DFT results

r²SCAN gives Hf2TiMnAl3 (P6mm, no. 183) (-2% uniaxial strain along [11-20]) (remark: doubtful; without LO-TO splitting) a highest-frequency Γ mode without LO–TO splitting of 495 cm-1.